| Formula | Case | Functional | E_m for Li vacancy migration (ML potential) [eV] | MLIP migration energy for three-dimensional vacancy-mediated Li diffusion [eV] |
|---|---|---|---|---|
| β-NaFeO2-type lithium thiogallate | ion: Li, by: vacancy | the learned potential PET-MAD (on structures that it relaxed and DFT didn't) | 0.36 | 0.62 |